DFT results

indium iodide InI (Fm-3m), in the unit cell of InAt
functional: r2SCAN+SOC
calculated bandgap: 1.57 eV

silver nickel fluoride Ag3Ni2F7 (I4/mmm), pressurized to 16 GPa
functional: HSE06 hybrid DFT
calculated bandgap: 2.87 eV